Computed values

PBEsol predicts that layer-ordered wurtzite ZnO with Mg on 50% of cation sites, all in every second (0001) cation layer (unstrained Zn24Mg24O48 supercell) (remark: not checked against measurements) has an electromechanical coupling kt² of 15.7 %.
optB88-vdW//rev-vdW-DF2 predicts that the reaction CH2C(C)N* → CH2CC* + N* on Si-terminated hexagonal MoSi2(10-11) (remark: not checked against measurements) has a reaction energy (each species adsorbed separately) of 0.68 eV.